According to r²SCAN, an Au8InSn2(100) slab (space group C2/m, no. 12) (slab thickness = 14.7 Å) has a workfunction of 4.54 eV.
According to MS-PBEl, a Ba2P(110) slab (space group Fd-3m, no. 227) (slab thickness = 11.6 Å) has a workfunction of 2.03 eV.
According to r²SCAN, an AuGa(110) slab (space group Pnma, no. 62) (slab thickness = 9.3 Å) has a workfunction of 4.40 eV.
At the optB88-vdW level, a RuIr3(10-11) slab (space group P63/mmc, no. 194) (slab thickness = 9.6 Å) shows a workfunction of 4.70 eV.
According to PBEsol, an InNiSb(110) slab (space group F-43m, no. 216) (slab thickness = 8.7 Å) has a workfunction of 4.42 eV.
According to HSE06, a MgLaIr2Ge2(10-10) slab (space group P-3m1, no. 164) (slab thickness = 7.5 Å) has a workfunction of 4.71 eV.
At the HISS level, the (010) surface of Zr2TiN2 (space group C2/m) (4.6 Å film) shows a workfunction of 3.09 eV.
At the LDA level, a CaAs(10-10) slab (space group P-62m, no. 189) (slab thickness = 11.3 Å) shows a workfunction of 3.04 eV.